Au adatom on freestanding h-BN monolayer with a B vacancy, biaxially stretched by 2% by HSE06+rVV10 on r2SCAN+rVV10 geometries (remark: not checked against measurements; assumes that the spin changes freely; leaving the opening costs more) → barrier to pass through the sheet from where it lands 0.74 eV
Sn adatom on a free-standing 1H-WS2 monolayer with a V_S2 column vacancy (top and bottom S of the same column missing) by HSE06+rVV10 on r2SCAN+rVV10 geometries (remark: not checked against measurements) → barrier to pass through the sheet from where it lands 4.10 eV
W adatom on freestanding h-BN monolayer with a B vacancy, biaxially stretched by 6% by HSE06+rVV10 on r2SCAN+rVV10 geometries (remark: not checked against measurements; assumes that the spin changes freely; leaving the opening costs more) → barrier to pass through the sheet from where it lands 0.27 eV
free-standing defect-free graphene with one Pt adatom, at 4% biaxial tensile strain by HSE06+rVV10 on r2SCAN+rVV10 geometries (remark: not checked against measurements) → barrier to pass through the sheet from where it lands 6.57 eV
one In atom on free-standing monolayer 1T-PtS2 with two S vacancies, one in each face and as close as they can be by rev-vdW-DF2 on r2SCAN+rVV10 geometries (remark: not checked against measurements; the empty opening is metastable) → barrier to pass through the sheet from where it lands 1.71 eV
one Cu atom on free-standing graphene with a four-atom hole (one C and its three neighbours) whose 6 rim atoms each carry one H by rev-vdW-DF2 on r2SCAN+rVV10 geometries (remark: not checked against measurements) → barrier to pass through the sheet from where it lands 0.99 eV
Au adatom on a free-standing 1H-TaS2 monolayer with a V_S2 column vacancy (top and bottom S of the same column missing) by rev-vdW-DF2 (remark: not checked against measurements; leaving the opening costs more) → barrier to pass through the sheet from where it lands 1.13 eV
one Ru atom on free-standing monolayer 1T-TiS2 with two S vacancies, one in each face and as close as they can be by HSE06+rVV10 on r2SCAN+rVV10 geometries (remark: not checked against measurements; the empty opening is metastable) → barrier to pass through the sheet from where it lands 1.06 eV
Ru adatom on a free-standing 1H-MoSe2 monolayer with a V_Se2 column vacancy (top and bottom Se of the same column missing) by HSE06+rVV10 on r2SCAN+rVV10 geometries (remark: not checked against measurements; leaving the opening costs more) → barrier to pass through the sheet from where it lands 1.35 eV
single In atom on freestanding 1T-ZrS2 monolayer with two S vacancies at nearest sites on opposite faces by HSE06+rVV10 on r2SCAN+rVV10 geometries (remark: not checked against measurements; the empty opening is metastable; assumes that the spin changes freely) → barrier to pass through the sheet from where it lands 1.08 eV
isolated Nb atom on a suspended pristine 1H-MoS2 monolayer by HSE06+rVV10 on r2SCAN+rVV10 geometries (remark: not checked against measurements; a trap on the path costs more to leave; assumes that the spin changes freely) → barrier to pass through the sheet from where it lands 1.61 eV
single Pt atom on freestanding pristine monolayer 1T-PtS2 by r2SCAN+rVV10 (remark: not checked against measurements) → barrier to pass through the sheet from where it lands 3.14 eV
one Au atom on free-standing monolayer 1T-PtSe2 with two Se vacancies, one in each face and as close as they can be by rev-vdW-DF2 on r2SCAN+rVV10 geometries (remark: not checked against measurements; leaving the opening costs more) → barrier to pass through the sheet from where it lands 1.82 eV
one Ru adatom on free-standing monolayer 1H-MoS2 with two S vacancies, one per face at the closest possible separation, under 6% biaxial tensile strain by HSE06+rVV10 on r2SCAN+rVV10 geometries (remark: not checked against measurements; assumes that the spin changes freely; leaving the opening costs more) → barrier to pass through the sheet from where it lands 0.44 eV, barrier to pass through the sheet from its deepest site 0.39 eV
one K atom on free-standing monolayer 1T-SnS2 with one S vacancy in the upper face by rev-vdW-DF2 on r2SCAN+rVV10 geometries (remark: not checked against measurements) → barrier to pass through the sheet from where it lands (from above) 2.06 eV, barrier to pass through the sheet from where it lands (from below) 2.37 eV
single Ca atom on freestanding monolayer h-BN with a divacancy by RPBE on r2SCAN+rVV10 geometries (remark: not checked against measurements; leaving the opening costs more) → barrier to pass through the sheet from where it lands 2.30 eV
single Ga atom on freestanding graphene with a divacancy reconstructed into three pentagons and three heptagons by r2SCAN+rVV10 (remark: not checked against measurements) → barrier to pass through the sheet from where it lands 5.22 eV
one Rh atom on free-standing monolayer 1H-MoSe2 with one Se vacancy in the upper face by RPBE on r2SCAN+rVV10 geometries (remark: not checked against measurements) → barrier to pass through the sheet from where it lands (from above) 3.21 eV, barrier to pass through the sheet from where it lands (from below) 1.39 eV
Cr/1H-MoTe2 monolayer with one upper-face Te monovacancy (one Cr atom, no substrate) by HSE06+rVV10 on r2SCAN+rVV10 geometries (remark: not checked against measurements; from below, a trap on the path costs more to leave) → barrier to pass through the sheet from where it lands (from above) 3.06 eV, barrier to pass through the sheet from where it lands (from below) 1.53 eV
one Mn atom on free-standing monolayer h-BN with a single B vacancy whose 3 rim atoms are replaced by O by HSE06+rVV10 on r2SCAN+rVV10 geometries (remark: not checked against measurements; assumes that the spin changes freely) → barrier to pass through the sheet from where it lands 3.31 eV
one Sb atom on free-standing monolayer 1H-MoSe2 with two neighbouring empty Se columns by RPBE on r2SCAN+rVV10 geometries (remark: not checked against measurements; leaving the opening costs more) → barrier to pass through the sheet from where it lands 1.77 eV
one Li atom on free-standing graphene with a single C vacancy whose 3 rim atoms are replaced by N by HSE06+rVV10 on r2SCAN+rVV10 geometries (remark: not checked against measurements; leaving the opening costs more) → barrier to pass through the sheet from where it lands 0.94 eV
one aluminum atom on free-standing monolayer 1H-MoTe2 with oxygen in place of one tellurium of the upper face by r2SCAN+rVV10 (remark: not checked against measurements) → barrier to pass through the sheet from where it lands (from above) 2.40 eV, barrier to pass through the sheet from where it lands (from below) 1.31 eV
single Al atom on a freestanding h-BN sheet, one layer thick, with one N atom removed by HSE06+rVV10 on r2SCAN+rVV10 geometries (remark: not checked against measurements) → barrier to pass through the sheet from where it lands (from above) 2.64 eV, barrier to pass through the sheet from where it lands (from below) 2.64 eV
Re/1H-MoS2 monolayer with one upper-face S monovacancy (one Re atom, no substrate) by HSE06+rVV10 on r2SCAN+rVV10 geometries (remark: not checked against measurements; from below, a trap on the path costs more to leave; assumes that the spin changes freely) → barrier to pass through the sheet from where it lands (from above) 3.48 eV, barrier to pass through the sheet from where it lands (from below) 0.47 eV
isolated W atom on a suspended pristine 1H-MoTe2 monolayer by rev-vdW-DF2 on r2SCAN+rVV10 geometries (remark: not checked against measurements; a trap on the path costs more to leave; assumes that the spin changes freely) → barrier to pass through the sheet from where it lands 0.12 eV
atomic selenium (one atom) on a free-standing pristine two-layer sheet of hexagonal SiO2 by rev-vdW-DF2 on r2SCAN+rVV10 geometries (remark: r2SCAN+rVV10 missed the one such barrier measured; the atom probably desorbs more easily than it passes; partly strain, at r2SCAN+rVV10's lattice constant) → barrier to pass through the sheet from where it lands 0.95 eV
single Sb atom on freestanding monolayer h-BN with a tetravacancy (one N and its three nearest neighbours missing) by rev-vdW-DF2 on r2SCAN+rVV10 geometries (remark: not checked against measurements; the top is a crossing of two electronic states; assumes that the spin changes freely; leaving the opening costs more) → barrier to pass through the sheet from where it lands 0.11 eV
Mn adatom on suspended graphene containing a divacancy (DV) by HSE06+rVV10 on r2SCAN+rVV10 geometries (remark: not checked against measurements; leaving the opening costs more) → barrier to pass through the sheet from where it lands 0.23 eV
one W atom on free-standing monolayer 1H-MoS2 with two neighbouring empty S columns by rev-vdW-DF2 on r2SCAN+rVV10 geometries (remark: not checked against measurements; leaving the opening costs more) → barrier to pass through the sheet from where it lands 1.71 eV, barrier to pass through the sheet from its deepest site 1.95 eV
one V atom on free-standing monolayer 1H-MoS2 with O in place of one S of the upper face by r2SCAN+rVV10 (remark: not checked against measurements; assumes that the spin changes freely) → barrier to pass through the sheet from where it lands (from above) 2.48 eV, barrier to pass through the sheet from where it lands (from below) 2.27 eV
one Cu atom on free-standing monolayer 1H-MoSe2 with O in place of one Se of the upper face by rev-vdW-DF2 on r2SCAN+rVV10 geometries (remark: not checked against measurements; the path crosses beside the opening) → barrier to pass through the sheet from where it lands (from above) 1.96 eV, barrier to pass through the sheet from where it lands (from below) 1.91 eV